First-principles data

When ordered InAs$_{0.75}$P$_{0.25}$ (space group P$\bar{4}$3m, No. 215) is calculated with LDA, the density is 5.559 g/cm³, the mean distance to the nearest neighbour is 2.567 Å, the lattice constant a is 5.977 Å, the mean distance from As to its 4 nearest neighbours is 2.603 Å and the mean distance from P to its 4 nearest neighbours is 2.546 Å. When the (0001) MoSn$_2$ surface (space group P6$_2$22, No. 180) (film thickness 4.9 Å) is calculated with SCAN (remark: doubtful: it includes the strain energy of another functional's geometry), the surface energy is 1.2 J/m². We ran r²SCAN on a neutral Sn vacancy defect (site 3 of 4) in ordered Sn$_{0.5}$Ge$_{0.25}$Si$_{0.25}$ (space group P3m1, No. 156) (supercell of 32 atoms) and found that its mean outward shift of the defect site's first shell of neighbours is -0.249 Å and its largest shift of a host atom is 0.425 Å. We ran WC on a (001) film of Ta2NbSi6 (about 13 Å thick ({0001} on the underlying hexagonal axes)) and found that its calculated band gap is 0.0 eV. We ran SevenNet-l3i5+D3(BJ) (machine-learned potential) on ordered In$_{0.75}$Ga$_{0.25}$Te$_{0.5}$Se$_{0.5}$ (space group Cm, No. 8) and found that its volume is 31 Å³ per atom. We ran PBE on the (001) rock-salt PbSe surface (space group Fm$\bar{3}$m, No. 225) (film thickness 9.3 Å) and found that its surface energy is 0.2 J/m². We ran PBE on CsScCl$_3$ (space group P6$_3$/mmc, No. 194) and found that its density of states within about 0.4 eV of the Fermi level is 0.367 states/eV per atom. When a neutral In vacancy defect (next to 9 Ta) in Ta$_6$In$_5$ (space group P6$_3$/mmc, No. 194) (supercell of 44 atoms, under tantalum-rich conditions) is calculated with PBE, the formation energy is 3.7 eV. We ran PBE on GaScIn2N4 (space group P1) and found that its density is 5.694 g/cm³, its mean distance to the nearest neighbour is 2.056 Å, its lattice constant a is 6.575 Å, its lattice constant b is 6.580 Å, its lattice constant c is 6.927 Å and its mean distance from In to its 4 nearest neighbours is 2.172 Å. We ran PBEsol on the (0001) surface of beta-Ge3N4 (space group P63/m) (6.2 Å film) and found that its electron affinity is 5.0 eV. When CSi5 (space group C2/m) is calculated with GFN1-xTB (tight binding), the density of states within about 0.4 eV of the Fermi level is 0.140 states/eV per atom. When the (10$\bar{1}$0) wurtzite CdSe surface (space group P6$_3$mc, No. 186) (film thickness 3.8 Å) is calculated with PBE, the calculated band gap is 1.7 eV. Measurements on bulk CdSe (P63mc) find a band gap of 1.74 eV (300 K). When a 2D form of BiSbSe$_3$ is calculated with PBE, the electron affinity is 4.9 eV. We ran r²SCAN on the (010) ordered MoGe$_{0.5}$Si$_{1.5}$ surface (space group Amm2, No. 38) (film thickness 4.6 Å) and found that its density of states within about 0.2 eV of the Fermi level is 0.579 states/eV per atom. We ran r²SCAN on Zn6Se3Te2S (space group P1) and found that its volume is 22 Å³ per atom. We ran LDA on a thin (11$\bar{2}$0)-oriented layer of GaSb (t ≈ 8 Å, outermost Sb atoms replaced with As) and found that its mean distance to the nearest neighbour is 2.460 Å, its height between the outermost atoms is 6.309 Å and its distance from a replaced site to the nearest atom of the rest of the film is 2.394 Å. We ran PBE on substitutional N on the O site (next to 3 Mg and 1 Zn) in ordered Mg$_{0.5}$Zn$_{0.5}$O (space group P3m1, No. 156) (on 1 of 16 sublattice sites) and found that its lattice constant a is 3.296 Å, its lattice constant c is 10.51 Å, its mean distance from the doped site to its 4 nearest neighbours is 2.014 Å and its change in volume per atom is 0.661 %. We ran LDA on the (10$\bar{1}$0) wurtzite SiC surface (H-capped slab of thickness 5.3 Å) and found that its electron affinity is 2.0 eV. When delta-MoN (space group P6$_3$mc, No. 186) is calculated with LDA, the density of states within about 0.4 eV of the Fermi level is 0.399 states/eV per atom. We ran PBE on Sn substituting for Si (10-fold site) in CoNiSi4 (space group R-3m) (1 in 16) and found that its substitution energy is 1.7 eV. We ran rev-vdW-DF2 on a 2D form of ordered W$_{0.5}$Mo$_{0.5}$Te$_2$ (space group Pmma, No. 51) (2L) and found that its calculated band gap is 1.0 eV. We ran HSE03 on a 2D form of V$_2$ClF$_2$Br$_3$ and found that its largest spin moment on one atom is 1.566 μB. We ran r²SCAN on the (100) surface of HfO2 (space group Pca21) (5.2 Å film) (remark: doubtful: the cells may differ in a second way, such as a distortion that only some of them made, so their differences needn't come from the stated change) and found that its surface energy is 1.5 J/m². We ran PBEsol on the (001) Fe surface (space group Fm$\bar{3}$m, No. 225) (film thickness 11.9 Å) (remark: doubtful) and found that its mean distance to the nearest neighbour is 2.358 Å, its distance between the film's outermost nuclei is 10.06 Å and its shortest distance between two atoms is 2.332 Å. When the (100) surface of IrNiGaBi (space group Pmn21) (3.9 Å film) is calculated with LDA, the density of states within about 0.2 eV of the Fermi level is 0.569 states/eV per atom. We ran PET-OMAD-S (machine-learned potential) on substitutional Mo on the Ta site in Ta$_2$WRu (space group P4/mmm, No. 123) (on 1 of 16 sublattice sites) and found that its substitution energy is 0.8 eV. We ran HSE06 on In2GaAs3 (space group P3m1) and found that its calculated smallest direct gap is 0.414 eV. When the (100) surface of GdScO3 (space group Pnma) (8.7 Å film) is calculated with MACE-MPA-0 (machine-learned potential), the surface energy is 1.2 J/m². We ran MACE-MPA-0 (machine-learned potential) on YLaGe$_2$O$_7$ (space group C2, No. 5) and found that its formation energy is -2.8 eV per atom. We ran PBEsol on the (100) surface of ZrCuSn2 (space group P4/nmm) (6.2 Å film) and found that its work function is 4.3 eV. We ran r²SCAN on the (010) ordered Hg$_{0.6}$Zn$_{0.4}$Se$_{0.2}$Te$_{0.8}$ surface (space group Cm, No. 8) (film thickness 6.7 Å) (remark: doubtful: it includes the strain energy of another functional's geometry) and found that its surface energy is 0.2 J/m². When a sheet of TiSn2S4Se2 (space group Cm) (2 layers) is calculated with rVV10 (remark: doubtful), the ionization energy is 6.1 eV.